Computed values

Ba3InRh2O9 (P63/mmc) / DFT-r2SCAN / effective mass of holes in the a–b plane: 9.2 m0 / c-axis hole effective mass: 2.1 m0
Pt6In2B (Fm-3m) / DFT-r2SCAN (remark: elastically unstable) / elastic stiffness constant C11: 257 GPa / elastic stiffness constant C12: 187 GPa / elastic stiffness constant C44: -9.8 GPa